r²SCAN+rVV10 gives Cs2AgBiCl6 double perovskite (Fm-3m) an energy of formation of -1.6 eV per atom.